r2SCAN+rVV10 shifted to the HSE06 gap run on LaGaSe2 [C2] finished: refractive index along c* at a wavelength of 589 nm = 4.01, RI at 589 nm (along b) = 4.23, n_a(589 nm) = 4.47
r2SCAN+rVV10 run on Sr₂SnSe₃ [Immm] finished: b-axis hole effective mass = 0.13 m_e, hole mass parallel to the c-axis = 3.9 m_e, hole mass along the a-axis = 4.6 m_e
r2SCAN meta-GGA run on ordered LaNi₂Ga₁.₅Al₀.₅ [P4̄m2] finished: V_zz(La) = 2.31 ×10²¹ V/m², La-site field-gradient asymmetry parameter = 0.18, size of the La NMR quadrupolar coupling C_Q = 11.5 MHz, highest NQR transition frequency for La = 2.46 MHz, V_zz(Al) = -0.67 ×10²¹ V/m², Al-site field-gradient asymmetry parameter = 0.00
r2SCAN+rVV10 run on Sr4InN [Cmcm] finished: density of states at the Fermi level = 0.50 per eV per atom
r2SCAN meta-GGA run on HfCuZnSn [Pmmm] finished: NN Cu–Sn separation = 2.88 Å, NN Hf–Zn separation = 2.88 Å
r2SCAN+rVV10 run on C₁₆H₁₆N₂O₄Se [C2/c] finished: C 2p PDOS per atom integrated over occupied states = 2.7, occupied C 2p band center relative to the valence band maximum = -5.54 eV, H 1s PDOS per atom integrated over occupied states = 0.7, occupied H 1s band center relative to the valence band maximum = -6.48 eV, O 2p PDOS per atom integrated over occupied states = 4.7, occupied O 2p band center relative to the valence band maximum = -4.14 eV
r2SCAN meta-GGA run on Ni₃GeB [P6₃/mmc] finished: formation energy from the elements = -0.2 eV per atom
r2SCAN+rVV10 run on BiAuSe₂ [R3̄m] finished: NN Au–Se separation = 2.38 Å, NN Bi–Se separation = 2.93 Å